DFT results

When a surface Mo atom (bonded to H and 10 Mo; level with the adsorbate-free surface's top heavy atom; one of 2 alike) beside reacted SiH3Cl (split into SiH2 (on Mo), H (on Mo) and Cl (on Mo)) on bare Mo(110) (coverage 0.89 per nm²) is calculated with r2SCAN+rVV10 (remark: other products may be lower), the bond length d(Mo-H) is 1.91 Å, the min. Mo-Mo bond distance is 2.65 Å and the longest Mo–Mo bond is 3.15 Å. When the aqueous Al(OH)F(H$_{2}$O)-NHAl(OH)$_{2}$(H$_{2}$O) + HF$_{2}$⁻ reaction (Al–N cleavage, AlN cluster model) (plus 3 explicit H2O, etchant conc. 1 M, route beginning with attachment of the incoming group to the metal) is calculated with PBE0-D3(BJ)/SMD//B3LYP-D4 (remark: this method missed its lab check; rough, as its top isn't a saddle; the metal has fewer neighbors than in many solids, so may react far more easily than its film; the metal may hold too few waters; ωB97M-V's barriers on metals are below measured ones; forms with a further bridge, which can be much lower, were left out), the overall free-energy barrier ΔG‡ (25 °C, largest climb from the reactants or any earlier minimum) is 37.6 kJ mol⁻¹ and the log10 of the pseudo-first-order Eyring rate constant per bond in s⁻¹ at 25 °C and 1 mol/L etchant is 6.2. We ran rev-vdW-DF2 on the reaction AlI* → Al* + I* on Al/Co-terminated CoAl(110) precovered with 5.5 P per nm² (0.91 nm² cell) (remark: this method missed its lab check on clean surfaces' barriers; the clean surface's value is doubtful) and found that its ΔΔE_TS (covered − clean, each vs. gas phase) is 0.89 eV. When the recoil ejection of SiF from the surface of (111) face of silicon with F at a coverage of 0.9 nm⁻² substituting for Cl in an original termination of one Cl per outermost atom (SiF recoiling as a unit along the outward normal, bound to the surface by 3 Si–Si bonds, its Si initially 2.07 Å below the uppermost atom, 1.15 nm² supercell at 0 K) is calculated with RPBE on r2SCAN geometries (remark: the same calculation in r2SCAN missed its lab check on differences between elements' cohesive energies), the E$_{removal}$ (neutral SiF to infinite separation, unrelaxed) is 5.24 eV. When a single Sc_Al defect 4.0 Å beneath the Al-terminated Al$_{3}$Ta(110) surface is calculated with BEEF-vdW on rescaled rev-vdW-DF2 geometries (remark: the same calculation in rev-vdW-DF2 missed its lab check on pure metals), the E$_{sub}$ (Sc replacing Al, solid Sc and Al as references) is 0.68 eV. When the recoil ejection of N from the surface of unsupported monolayer h-BN (initial kinetic energy 20.71 eV on the highest N atom (N-B bonds to the surface: 3), velocity 25° from the outward normal at a random open azimuth, 4.06 nm² cell, 0 K, one trajectory) is calculated with r2SCAN molecular dynamics, the out-of-plane kinetic energy of the nitrogen atom at 3.8 fs is 15.70 eV, the out-of-plane kinetic energy of the nitrogen atom at 7.41 fs is 12.49 eV, the out-of-plane kinetic energy of the nitrogen atom at 10.92 fs is 9.01 eV, the out-of-plane kinetic energy of the nitrogen atom at 16.1 fs is 5.99 eV, the out-of-plane kinetic energy of the nitrogen atom at 22.26 fs is 4.09 eV and the out-of-plane kinetic energy of the nitrogen atom at 29.6 fs is 2.69 eV. When the elementary step Ru(acac)3* → Ru(CH$_{3}$C(O)CHC(CH$_{2}$)O)(acac)2* + H* on Ru(0001) with 15.7 Si nm⁻² preadsorbed (1.59 nm² cell, acac: acetylacetonate) is calculated with r2SCAN+rVV10//rev-vdW-DF2 (remark: the same calculation in rev-vdW-DF2 missed its lab check on clean surfaces' barriers; the search may have missed a lower arrangement of the layer), the intrinsic activation energy of the surface step, from the adsorbed reactant is 0.69 eV, the reverse activation barrier from the separately adsorbed products is 3.87 eV and the E$_{a}$,app (from the gas-phase reactant) is -0.66 eV. When an As vacancy near the interface of pseudomorphic In0.5Ga0.5P on GaAs(001) (4.9 Å into the GaAs from interface 1, at a site bonded to 4 Ga) is calculated with HSE06 (remark: one site in one model; the defect moves or rebonds away from this site; not converged with the cell's size; this method missed its lab check), the E(-1/-3) − E$_{V}$, with E$_{V}$ of GaAs is 0.94 eV, the E$_{c}$ − E(-1/-3), GaAs is 0.31 eV, the E(-1/-3) − E$_{V}$, with E$_{V}$ of In$_{0.5}$Ga$_{0.5}$P is 1.30 eV and the E$_{c}$ − E(-1/-3), In$_{0.5}$Ga$_{0.5}$P is 0.46 eV. We ran HSE06 on Co on Ge's site in Ge4Se3S (space group P-1) (an ordered alloy, on the 2i site with 1 S + 2 Se neighbours at a mean 2.53 Å) and found that its r$_{min}$(Co–S), charge state q = 0 is 2.33 Å, its Co dopant offset from the lattice site at q = 0 is 0.67 Å, its r$_{min}$(Co–S), charge state q = -1 is 2.46 Å and its Co dopant offset from the lattice site at q = -1 is 0.83 Å. We ran HSE06 ΔSCF on r2SCAN geometries on an In atom (neighbours O at 2.12, 2.15, 2.18, 2.26 and 2.34 Å; H at 1.90 Å; nearest metal In at 3.22 Å; 1.9 Å from the defect) at two interstitial H from a split H2 (charge 0; as one H on metal and a hydroxyl; the metals nearest to either H are In at 1.9 Å, In at 2.4 Å, Ga at 2.4 Å, In at 2.5 Å and In at 2.9 Å) in amorphous In-Ga-O with In:Ga = 3:1 (remark: not checked against measurements; a learned potential made the glass) and found that its ΔE$_{B}$(In 3d) with respect to the pristine-film In average is -0.08 eV. We ran r2SCAN ΔSCF on r2SCAN+rVV10 geometries on a Zr atom (bonded to 3 N, H and 5 C, and to O of the surface) of intact adsorbed ZrCp(NMe2)3 on clean monoclinic ZrO$_{2}$($\bar{1}$11) surface (at a coverage of 0.75/nm²) (remark: its lab check passed, but had no case like this; less sure for a transition metal in a compound) and found that its Zr 3d5/2 binding energy shift relative to the substrate peak is 0.11 eV, its initial-state component of the Zr 3d5/2 binding energy shift with respect to the substrate line is 0.54 eV and its final-state contribution to the Zr 3d5/2 core-level shift relative to the substrate peak is -0.43 eV. We ran PBE0-D3(BJ)//ωB97X-D3(BJ) on the gas-phase dissociative ionization e⁻ + Nb(SiMe3)F4 → NbF4 + SiMe3⁺ + 2 e⁻ (remark: not checked against measurements) and found that its thermochemical threshold E$_{th}$(0 K) is 8.19 eV. We ran RPBE on a regular Al-O bond near the interface of Al2O3 on As-terminated In0.5Ga0.5As(001) (1.0 Å into the amorphous Al2O3 from interface 1, the upper As-terminated (001) face of In0.5Ga0.5As against Al2O3, total charge 0, reaction: Al-O + NH3 → Al-NH2 + H-O) (remark: one path at one site in one model; the bonds that change differ from those named; an end point may not be fully relaxed; the products have a lower arrangement; not checked against measurements) and found that its reverse barrier is 0.48 eV and its total-energy change from initial to final state is 2.32 eV. When a free-standing (0001) film of 7 cation layers cut from α (corundum, R-3c) Al2O3 (indexed on a 4.8 × 4.8 × 13.0 Å cell, 2×2 cell, bare, doped with 2 N for O and 1 O vacancy per 78 Å² cell, dopants in the second cation layer) is calculated with one-shot HSE06 on r2SCAN+rVV10 orbitals and geometries (remark: not checked against measurements; includes a move of the O vacancy to the surface; the k-mesh can miss a band edge), the ionization potential (IP) at the face nearest the dopants is 6.92 eV, the IP (far surface) is 6.03 eV, the electron affinity of the surface near the dopants is 2.13 eV, the electron affinity of the far surface is 1.24 eV and the calculated energy band gap (counting any surface states) is 4.79 eV. When titanium solute at the Σ11[1$\bar{1}$0](332) symmetrical tilt grain boundary in face-centered cubic aluminum (substitutional at the most open Al site, one solute per 1.12 nm²) is calculated with r2SCAN (remark: this method missed its lab check; may depend on the cell's size), the solute binding energy relative to a substitutional site in bulk Al, negative if bound is 0.14 eV. We ran PBE0-D3(BJ) on r2SCAN+rVV10 geometries on the reaction Al-O + H2 → Al-H + H-O of one molecule with one Al-O bond in non-crystalline HfAl$_{2}$O$_{5}$ (averaged over 3 representative bonds) (remark: barely checked against measurements; a learned potential made the glass; probably about 0.2 eV too low, to judge by coupled cluster on molecules; the search is unsure in glasses with a metal; many such bonds gave no path; at some sites the attacked bond doesn't fully break) and found that its barrier height ΔE‡ relative to the infinitely separated molecule and glass is 2.48 eV. We ran LC-ωPBE-D3(BJ)/SMD//B3LYP-D4 on acidic Al–N hydrolysis (cluster: AlCl₂(H₂O)-NH₂, model for: AlN, etchant: aq. H₃O⁺) (with 3 extra water molecules treated explicitly, 1 mol L⁻¹ etchant, via hydrolysis) (remark: this method missed its lab check; the change with temperature is unreliable; the metal has fewer neighbors than in many solids, so may react far more easily than its film; the metal may hold too few waters; ωB97M-V's barriers on metals are below measured ones) and found that its log10 of the pseudo-first-order Eyring rate constant per bond in s⁻¹ at 80 °C and 1 mol/L etchant is 4.0 and its log10 of the pseudo-first-order Eyring rate constant per bond in s⁻¹ at 160 °C and 1 mol/L etchant is 4.5. We ran optB88-vdW//rev-vdW-DF2 on the reaction W(C2H5)Cl4* + H* → WCl4* + C2H6* on W(110) (remark: this method puts whole depositions too far uphill) and found that its reaction energy E$_{rxn}$, non-interacting separate adsorbates is 0.09 eV. When a surface Ti atom (bonded to 5 N, and to O of the adsorbate; 0.1 Å below the adsorbate-free surface's top heavy atom; one of 4 alike) beside the adsorbed product of the step CCTBA → CO* + C11H10Co2O5* (CCTBA dissociates at its Co-C bond) on bare TiN (100) substrate (at a coverage of 0.86/nm²) is calculated with RPBE ΔSCF on r2SCAN+rVV10 geometries (remark: its lab check passed, but had no case like this; its calibration, in a metal, may not carry over; the product may have lower forms), the BE(Ti 2p3/2) relative to the Fermi edge with single-line experimental calibration is 454.99 eV. When the etch step (*Ge)GeBr3 → *GeBr + GeBr2(g) (GeBr2 leaving; once the site has reacted with 2 Br2) on bromine-passivated Ge(100)-2×1 surface with one bromine atom on each dimer atom (1.28 nm² surface cell) is calculated with HSE06-D3(BJ)//r2SCAN+rVV10 (remark: r2SCAN+rVV10 missed its lab check on barriers; a state is metallic, and so sensitive to the k-mesh; includes the strain of a crowded layer; other bonds change too; the group first parts from its back bond; the path was followed in a higher electronic state), the E$_{TS}$ − E$_{intermediate}$ is 0.81 eV. We ran r2SCAN on a-Ga-Sn-O (Ga:Sn = 1:1) containing an H_i defect (H in a hydroxyl, charge state q = -1, hydroxyl O attached to Ga at 1.95 Å and to Sn at 2.16 Å, next O 1.67 Å from this H) (remark: a learned potential made the glass; this method's wavenumbers just missed their lab check) and found that its O-H stretching frequency in the harmonic approximation is 2940 cm-1, its d_O-H is 1.004 Å and its Bader charge of H is 0.63 e. We ran LDA on anatase-type TiO$_{2}$ with Ti-site co-doping by 1 Lu and 1 Ta per 16 formula units (stress-free Pm cell, most stable ordering found, in the frame of the ideal anatase cell with a ≤ b) (remark: not checked against measurements) and found that its unit cell parameter a is 3.763 Å, its b-axis lattice constant is 3.773 Å, its unit cell parameter c is 9.612 Å and its V$_{f}$.u. is 34.12 Å³. We ran r2SCAN ΔSCF on r2SCAN+rVV10 geometries on a C atom (in C2H6N; bonded to 3 H and N; one of 2 alike) of reacted Zr(NMe2)4 (split into C6H18FN3Zr (with F from the slab, on O and Si) and C2H6N (on Si)) on fluorine-terminated (101) surface of α-cristobalite SiO$_{2}$ with 4.9 F atoms/nm² (at a coverage of 0.61/nm²) (remark: its lab check passed, but had no case like this; other products may be lower) and found that its BE(C 1s) relative to E$_{vac}$ of the surface prior to adsorption (single-line experimental calibration) is 291.80 eV. We ran HSE06 ΔSCF on r2SCAN+rVV10 geometries on a surface Hf atom (bonded to 6 O, and to O of the adsorbate; 1.3 Å below the adsorbate-free surface's top heavy atom) beside reacted SiMe3(OH) (split into C3H9OSi (on Hf) and H (on O)) on bare monoclinic HfO2(-111) (coverage 0.76 per nm²) (remark: its lab check passed, but had no case like this; other products may be lower; less sure for a transition metal in a compound) and found that its Hf 4f7/2 binding energy shift relative to the substrate peak is -0.26 eV.